Formula & Symmetry & Functional & Result \\
\hline
O$_{14}$P$_{4}$Pd$_{3}$Tl$_{2}$ & Imma, no. 74 & r2SCAN & main component V$_{zz}$ of the EFG tensor at Tl -6.24 ×10²¹ V/m²; η of the EFG at Tl 0.66; main component V$_{zz}$ of the EFG tensor at P 4.83 ×10²¹ V/m²; η of the EFG at P 0.11 \\
B$_{4}$N$_{3}$Ni$_{4}$Y$_{3}$ & I4/mmm, no. 139 & r2SCAN & number of electrons in occupied 4d states per Y atom 1.7; mean energy of the filled yttrium 4d states measured from the Fermi level -3.90 eV; number of electrons in occupied 3d states per Ni atom 8.7; mean energy of the filled nickel 3d states measured from the Fermi level -2.56 eV; number of electrons in occupied 2p states per B atom 2.3; mean energy of the filled boron 2p states measured from the Fermi level -4.81 eV \\